## amorphous AlOF (a-AlOF), reaction Al* + 3 F* + 3 HCl(g) → Al vacancy + AlCl3(g) + 3 HF(g) at a top Al atom (originally bonded to 4 F and 2 O), with surface reconstruction, 1.39 nm² surface cell
rev-vdW-DF2//r2SCAN+rVV10 results
remark: r2SCAN+rVV10 missed its lab check on which materials etch; one site of one small amorphous model
energy change of the overall reaction per etched atom: 5.39 eV

## CuCl2(001), reaction Cu* + 2 Cl* + 2 H2(g) → Cu vacancy + CuH2(g) + 2 HCl(g) at a top Cu atom (originally bonded to 4 Cl), 1.67 nm² cell
rev-vdW-DF2//r2SCAN+rVV10 results
remark: r2SCAN+rVV10 missed its lab check on which materials etch; a lower magnetic state may exist; its electronic state is in doubt
energy change of the overall reaction per etched atom: 5.16 eV

## HfF$_{4}$ (100) surface, reaction Hf* + 4 F* + 3 SiCl4(g) → Hf vacancy + HfFCl3(g) + 3 SiFCl3(g) at a top Hf atom (originally bonded to 6 F), 1.52 nm^2 surface supercell
RPBE//r2SCAN+rVV10 results
remark: r2SCAN+rVV10 missed its lab check on which materials etch
energy change of the overall reaction per etched atom: 0.08 eV

## bare amorphous Al2O3, reaction Al* + 3 Hhfac(g) → Al vacancy holding 3 H + Al(hfac)3(g) at a top Al atom (originally bonded to 3 O), 1.11 nm² cell
r2SCAN+rVV10 results
remark: this method missed its lab check on which materials etch; one patch of a glass that a learned potential made
energy change of the overall reaction per etched atom: -4.29 eV